DFT results

At the HISS level, Ag₇Cu₂ (R3̄) shows a computed band gap of 0.00 eV.